Simulation summary

Calculations on MgB12 (Fm-3m) with DFT (r2SCAN) yield a density of 2.50 g/cm^3 and a cohesive energy of 5.86 eV per atom. Measurements on MgB12 (phase not stated) find a density of 2.46 g/cm³ (293 K).

Calculations on trigonal Li₃AgPb₂Te₄ (P3̄m1, #164) with r²SCAN+rVV10 yield a density of 6.30 g/cm^3, an energy relative to competing phases of 27 meV per atom and a cohesive energy of 3.14 eV per atom.

With DFT (r2SCAN), we obtain for orthorhombic RuSn₂ (Cmce, #64) a density of 9.01 g/cm^3, an energy relative to competing phases of 115 meV per atom, a cohesive energy of 4.32 eV per atom and a D(EF) of 0.13 per eV per atom.

Calculations on monoclinic Tl₂Ta₃NbO₁₁ (C2/c, #15) with DFT (r2SCAN) yield a density of 9.39 g/cm^3, an energy relative to competing phases of 8 meV per atom and a cohesive energy of 6.56 eV per atom.

With DFT (r2SCAN), we obtain for monoclinic Be₃V₂O₈ (C2, #5) a density of 3.18 g/cm^3, an energy relative to competing phases of 108 meV per atom and a cohesive energy of 5.94 eV per atom.

Calculations on tetragonal PdAu₃H (P4/nmm, #129) with DFT (r2SCAN) yield a density of 16.28 g/cm^3, an energy relative to competing phases of 34 meV per atom and a D(EF) of 0.25 per eV per atom.

With DFT (r2SCAN), we obtain for WRu2 (Pnma) a density of 14.95 g/cm^3, a cohesive energy of 6.83 eV per atom and a D(EF) of 1.104 per eV per atom.

With r²SCAN+rVV10, we obtain for trigonal In₂Te (P3̄m1, #164) a density of 6.56 g/cm^3, an energy relative to competing phases of 24 meV per atom, a cohesive energy of 2.87 eV per atom and a D(EF) of 0.32 per eV per atom. Measurements on In2Te (phase not stated) find a density of 6.47 g/cm³.

With DFT-LDA, we obtain for cubic LuPtSn (F4̄3m, #216) a density of 12.25 g/cm^3, an energy relative to competing phases of 52 meV per atom and a D(EF) of 0.90 per eV per atom.

With DFT (r2SCAN), we obtain for tetragonal Ge₃₁Si (P4̄2m, #111) a density of 5.20 g/cm^3, an energy relative to competing phases of 0 meV per atom and a cohesive energy of 3.90 eV per atom.

Calculations on tetragonal CaLaAs₂ (P4/mmm, #123) with r²SCAN+rVV10 yield a density of 4.86 g/cm^3, an energy relative to competing phases of 180 meV per atom, a cohesive energy of 4.52 eV per atom and a D(EF) of 0.99 per eV per atom.

Calculations on monoclinic Cs₃CuSiTe₃Se (Cm, #8) with DFT (r2SCAN) yield a density of 4.33 g/cm^3, an energy relative to competing phases of 33 meV per atom and a cohesive energy of 3.09 eV per atom.